{"compound": "La2 N6 Ta2 Th1", "space_group": "I4/mmm", "method": "r2SCAN meta-GGA", "ρ [g cm⁻³]": 9.64, "energy above the convex hull of competing phases [meV/atom]": -15, "cohesive energy [eV per atom]": 6.96, "D(E_F) [per eV per atom]": 0.32}